With PET-MAD-S 1.6 (machine-learned potential), we obtain for IrZrSb [P-62m] a formation enthalpy of -0.75 eV per atom.